formula  space group  system  functional  remark  specific surface energy [J/m^2]
PbHfS$_{3}$  Pnma  (103) surface  r2SCAN meta-GGA  -  0.26
SrAlSi  P$\bar{6}$m2  (0001) surface  DFT (PBEsol)  -  0.94
LaAgSb$_{2}$  P4/nmm  (111) surface  r2SCAN meta-GGA  -  0.79
ZnAlPS  Pmm2  (100) surface  r2SCAN+rVV10  -  0.86
Pb$_{3}$GeO$_{8}$  Immm  (001) surface, terminated at a different atomic plane  r2SCAN meta-GGA  -  1.10
RbNbTeO$_{6}$  Imma  (121) surface  r2SCAN meta-GGA  may be polar  1.01
Sc$_{3}$Ni$_{4}$Ge$_{4}$  Immm  (013) surface, NSP calculation  r2SCAN meta-GGA  -  1.73
CuRuO$_{4}$  Pnc2  (001) surface  r2SCAN meta-GGA  -  0.87